First-principles data

- Cd<sub>2</sub>STe in No. 31, (100) surface, thickness t = 8.7 Å: DFT-r2SCAN ionization energy 5.88 eV
- Bi<sub>2</sub>I<sub>2</sub>SSe in No. 6, isolated sheet, 3 layers thick: DFT (LDA) (remark: doubtful) ionization energy 5.99 eV
- HTe<sub>2</sub>V in No. 160, isolated sheet, 1 monolayer: TASK ionization energy 4.89 eV
- AlAs<sub>4</sub>BGa<sub>2</sub> in No. 160, (11-20) surface, thickness t = 5.8 Å: DFT-r2SCAN ionization energy 4.89 eV
- CdSeTe<sub>2</sub>Zn<sub>2</sub> in No. 119, (100) surface, thickness t = 6.4 Å: DFT-r2SCAN ionization energy 5.40 eV
- Br<sub>2</sub>INa in No. 194, (11-20) surface, thickness t = 4.6 Å: DFT (LDA) ionization energy 6.44 eV
- LaTaO4 in I41/a, (101) surface, 9.7 Å film: DFT-HSE06 ionization energy 6.18 eV
- AgCaLaTe<sub>3</sub> in No. 11, (010) surface, thickness t = 6.5 Å: TASK ionization energy 4.55 eV
- FGeSr, (11-20) slab, ≈8-Å-thick layer with the outermost Ge substituted by Si, indices in the ordered crystal's lattice basis: DFT-PBEsol ionization energy 3.21 eV
- BaBiCdF, (100) slab, ≈9-Å-thick layer with the outermost Bi substituted by Sb, indices in the ordered crystal's lattice basis: HLE16 ionization energy 3.68 eV
- PbSnTe<sub>2</sub> in No. 160, (11-20) surface, thickness t = 8.8 Å: DFT (LDA) ionization energy 4.84 eV
- As<sub>2</sub>BGa in No. 156, (11-20) surface, thickness t = 7.3 Å: DFT-HSE06 ionization energy 5.33 eV
- MgO<sub>5</sub>Zn<sub>4</sub> in No. 71, (010) surface, thickness t = 8.5 Å: DFT-PBEsol ionization energy 5.06 eV
- cadmium oxide (CdO), (110) slab, ca. 11 Å thick: DFT-r2SCAN ionization energy 4.91 eV
- AcO<sub>6</sub>ScTe in No. 149, (11-20) surface, thickness t = 10.7 Å: r2SCAN+rVV10 ionization energy 6.86 eV
- Ga<sub>8</sub>Se<sub>5</sub>Te<sub>3</sub> in No. 8, isolated sheet, 2 layers thick: r2SCAN+rVV10 (remark: doubtful) ionization energy 5.72 eV
- Al<sub>4</sub>InP<sub>5</sub> in No. 82, (100) surface, thickness t = 17.5 Å: DFT-HSE06 ionization energy 5.46 eV
- HgZnSe2, (100) film, about 11 Å thick ({10-10} on the underlying hexagonal axes), with S for the outermost Se: PBEsol+D3(BJ) ionization energy 5.53 eV
- YbF3 in Pnma, (010) surface, 16.9 Å film: DFT-PBEsol (remark: 4f levels left out) ionization energy 9.24 eV
- In5PAs4 in Imm2, (100) surface, 6.4 Å film: WC ionization energy 4.97 eV
- As<sub>2</sub>In<sub>5</sub>P<sub>3</sub> in No. 5, (100) surface, thickness t = 18.8 Å: DFT-PBEsol ionization energy 4.43 eV
- Ba<sub>4</sub>S<sub>2</sub>Sb in No. 63, (110) surface, thickness t = 8.9 Å: r2SCAN+D4 ionization energy 1.95 eV
- Ga2AlPAs2 in Imm2, (010) surface, 17.8 Å film: DFT-HSE06 ionization energy 5.61 eV
- SrO3 in Aea2, (100) surface, 14.7 Å film: DFT-HSE06 ionization energy 5.15 eV
- GeSi2O6 in C2/c, (010) surface, 11.1 Å film: HISS ionization energy 8.21 eV
- Cl<sub>2</sub>NbSe<sub>2</sub> in No. 2, isolated sheet, 1 monolayer: TASK ionization energy 5.44 eV
- calcium iridate (CaIrO<sub>3</sub>) in No. 148, (0001) surface, thickness t = 9.7 Å: DFT-HSE06 ionization energy 5.24 eV
- Cd4HgO5 in C2/m, (100) surface, 19.3 Å film: DFT-HSE06 ionization energy 5.26 eV
- CuGaOS in No. 14, (001) surface, thickness t = 14.7 Å: r2SCAN+rVV10 ionization energy 5.09 eV
- kaolinite (Al<sub>2</sub>H<sub>4</sub>O<sub>9</sub>Si<sub>2</sub>), isolated sheet, 1 monolayer: rev-vdW-DF2 (remark: doubtful) ionization energy 8.44 eV
- wurtzite lithium bromide, (10-10) surface, thickness t = 3.6 Å: DFT (LDA) ionization energy 7.59 eV
- GaSb in P42/mnm, (001) surface, 4.3 Å film: DFT-HSE06 ionization energy 5.61 eV; vs observed: GaSb (F-43m): ionisation energy 4.91 eV